1. Sc6RuRh5 [Cmmm, No. 65]: r²SCAN ρ × λ (worst axis) 21.8 ×10⁻¹⁶ Ω m²
2. BaCa5 [P4/mmm, No. 123]: r²SCAN bulk modulus 16 GPa